cubic ordered Ga0.875Al0.125As (F-43m), substitutional Ti on the Ga site, ordered alloy, 24g, As×4 at 2.46 Å on average
functional: r2SCAN
Bader charge on Ti for defect charge state q = +1: 1.55 e
Bader charge on Ti for defect charge state q = 0: 1.46 e
Bader charge on Ti for defect charge state q = -1: 1.29 e